{"formula": "hexagonal NbSe2 (niobium(IV) selenide)", "sg": "P6_3/mmc", "case": "lutetium replacing niobium (site 2 of 2), 1/12 substitution", "xc": "rVV10", "energy of substitution [eV]": -0.54}
{"formula": "B2 PdAl", "sg": "Pm-3m", "case": "Bi substituting for Pd, 1 in 16", "xc": "MACE-MPA-0 (machine-learned potential)", "energy of substitution [eV]": 4.25}
{"formula": "D022 vanadium trialuminide", "case": "ruthenium replacing aluminum (site 2 of 2), 1/27 substitution", "xc": "r2SCAN meta-GGA", "energy of substitution [eV]": 0.74}
{"formula": "monoclinic Ba2LaNbO6", "sg": "C2/m", "case": "manganese replacing niobium, 1/4 substitution", "xc": "r2SCAN meta-GGA", "energy of substitution [eV]": 5.81}
{"formula": "rhombohedral CsRb4I5", "sg": "R-3m", "case": "barium replacing rubidium (site 2 of 2), 1/12 substitution", "xc": "DFT (PBEsol)", "energy of substitution [eV]": 0.75}
{"formula": "tetragonal Y2HfN3", "sg": "I4/mmm", "case": "tantalum replacing yttrium, 1/10 substitution", "xc": "PET-OMat-S (machine-learned potential)", "energy of substitution [eV]": 1.60}
{"formula": "RuNi3Al4", "sg": "P4/mmm", "case": "Cu substituting for Ni (next to 8 Al and 6 Ni), 1 in 12", "xc": "r2SCAN meta-GGA", "energy of substitution [eV]": 0.83}
{"formula": "monoclinic KBa2BiO", "sg": "P2/m", "case": "chlorine replacing oxygen, 1/6 substitution", "xc": "r2SCAN meta-GGA", "remark": "doubtful", "energy of substitution [eV]": 1.46}
{"formula": "rhombohedral BiSbAs2", "sg": "R3m", "case": "germanium replacing antimony, 1/7 substitution", "xc": "DFT-LDA", "remark": "doubtful: it includes the strain energy of another functional's geometry", "energy of substitution [eV]": -0.01}
{"formula": "orthorhombic silicon(IV) sulfide", "case": "ruthenium replacing silicon, 1/16 substitution", "xc": "r2SCAN meta-GGA", "remark": "doubtful: it includes the strain energy of another functional's geometry", "energy of substitution [eV]": 2.86}
{"formula": "Au2PdSn", "sg": "I-4m2", "case": "Ag substituting for Pd, 1 in 8", "xc": "r²SCAN+SOC", "remark": "doubtful: it includes the strain energy of another functional's geometry", "energy of substitution [eV]": 0.58}
{"formula": "La2ScAlO6", "sg": "P21/c", "case": "Ca substituting for Sc, 1 in 4", "xc": "DFT (PBEsol)", "energy of substitution [eV]": 4.68}
{"formula": "AlB2-type yttrium diboride", "case": "sodium replacing yttrium, 1/8 substitution", "xc": "rev-vdW-DF2", "remark": "doubtful: it includes the strain energy of another functional's geometry", "energy of substitution [eV]": 3.22}
{"formula": "trigonal TaSi2 (tantalum disilicide)", "sg": "P3_112", "case": "niobium replacing silicon, 1/18 substitution", "xc": "PET-OMAD-S (machine-learned potential)", "energy of substitution [eV]": 1.80}
{"formula": "hexagonal KBaSb", "sg": "P6_3/mmc", "case": "calcium replacing barium, 1/12 substitution", "xc": "r2SCAN meta-GGA", "energy of substitution [eV]": 0.42}
{"formula": "trigonal K3ZrNb2O9", "sg": "P-3m1", "case": "tantalum replacing niobium, 1/6 substitution", "xc": "HSE06 hybrid DFT", "energy of substitution [eV]": -0.78}
{"formula": "α-Ti", "sg": "P63/mmc", "case": "Ga substituting for Ti, 1 in 36", "xc": "HSE06 hybrid DFT", "energy of substitution [eV]": -1.01}
{"formula": "monoclinic YIrO5", "sg": "C2/c", "case": "sulfur replacing oxygen (site 1 of 3), 1/20 substitution", "xc": "DFT-LDA", "remark": "doubtful: it includes the strain energy of another functional's geometry", "energy of substitution [eV]": 1.81}
{"formula": "Ti3Zn3N", "sg": "Fd-3m", "case": "B substituting for N, 1 in 4", "xc": "r2SCAN meta-GGA", "energy of substitution [eV]": 3.12}
{"formula": "orthorhombic Ba2PtSi", "sg": "Amm2", "case": "germanium replacing silicon, 1/8 substitution", "xc": "mBEEF", "remark": "doubtful: it includes the strain energy of another functional's geometry", "energy of substitution [eV]": -0.27}
{"formula": "Sc2ZnO4", "sg": "R3m", "case": "F substituting for O (site 2 of 4), 1 in 16", "xc": "DFT (PBEsol)", "energy of substitution [eV]": 1.50}
{"formula": "rhombohedral TaS2 (tantalum disulphide)", "sg": "R-3m", "case": "indium replacing tantalum, 1/8 substitution", "xc": "rVV10", "energy of substitution [eV]": 2.56}
{"formula": "PdNF", "sg": "P-1", "case": "S substituting for F, 1 in 12", "xc": "r2SCAN meta-GGA", "energy of substitution [eV]": 2.02}
{"formula": "tetragonal BaNb7O9", "sg": "P4/mmm", "case": "carbon replacing oxygen (site 1 of 4), 1/18 substitution", "xc": "HSE06 hybrid DFT", "energy of substitution [eV]": 5.88}
{"formula": "orthorhombic CaAg2", "sg": "Imma", "case": "zirconium replacing calcium, 1/8 substitution", "xc": "r2SCAN meta-GGA", "remark": "doubtful", "energy of substitution [eV]": 1.78}
{"formula": "Hf5AgSn3", "sg": "P63/mcm", "case": "Zr substituting for Hf (7-fold site), 1 in 20", "xc": "PET-OMat-S (machine-learned potential)", "energy of substitution [eV]": -0.34}
{"formula": "cubic ScZrRh2", "sg": "Fm-3m", "case": "niobium replacing zirconium, 1/8 substitution", "xc": "HSE06 hybrid DFT", "energy of substitution [eV]": 1.54}
{"formula": "cubic Mg3N2 (trimagnesium dinitride)", "sg": "Ia-3", "case": "bromine replacing nitrogen (site 2 of 2), 1/16 substitution", "xc": "DFT-LDA", "remark": "doubtful: it includes the strain energy of another functional's geometry", "energy of substitution [eV]": 4.06}
{"formula": "orthorhombic HgZn3Te4", "sg": "Pmm2", "case": "arsenic replacing tellurium (next to 2 Hg and 2 Zn), 1/16 substitution", "xc": "OFR2", "remark": "doubtful: it includes the strain energy of another functional's geometry", "energy of substitution [eV]": 0.88}
{"formula": "InGaSb2", "sg": "Pm", "case": "S substituting for Sb (site 5 of 6), 1 in 12", "xc": "SCAN+rVV10", "remark": "doubtful: it includes the strain energy of another functional's geometry", "energy of substitution [eV]": -0.59}
{"formula": "tetragonal RhPt2CuAl8", "sg": "P422", "case": "palladium replacing platinum (next to 8 Al and 2 Cu), 1/4 substitution", "xc": "SevenNet-0 (machine-learned potential)", "energy of substitution [eV]": 0.70}
{"formula": "rhombohedral NiCr2TiO6", "sg": "R3", "case": "bismuth replacing titanium, 1/4 substitution", "xc": "AM05", "remark": "doubtful: it includes the strain energy of another functional's geometry", "energy of substitution [eV]": 7.25}